DFT results

α-cristobalite SiO2(101) with 4.9 single silanols per nm², band of the Si-O stretch of O bonded to Si and Sn (mixed with the Sn-O stretch of O bonded to Si and Sn; one mode per cell) at the reacting site after the step Sn-O-H* + HfCl4 → Sn-O-HfCl3* + HCl (earlier: SnCl4 binds at O-H and loses Cl as HCl, then H2O replaces the grafted group's Cl with OH, releasing HCl (three times)), 1.6 nm² cell
functional: GGA-PBEsol
remark: not checked against measurements; the product may have lower forms; rough, from few k-points
total in-plane IR intensity per cell (both components added): 98 km/mol